Computed values

[r2SCAN] beta-N4Si3, germanium atom occupying a silicon lattice site, charge 0: Bader charge of N (mean over 2 atoms 3.4 Å from the defect's centre) = -2.33 e
[r2SCAN on r2SCAN+rVV10 geometries] a-SiO2 with OH coverage of 4.1 nm⁻², N atom (in C12H33HfN4; bonded to H, 2 C and Hf; donating an H bond to O) of reacted Hf(NEtMe)4 (turned into C12H33HfN4 (with H from the slab, on O)), coverage 0.69 per nm² (remark: one small patch, and a learned potential made the glass; the surface is metastable, as it has a lower form; other products may be lower): Bader charge of N (ground state) = -1.18 e, Bader charge of N (with the core hole, counting its charge) = -1.19 e, adsorbate's gain of Bader electrons with the core hole (which overstates the charge transfer) = 0.06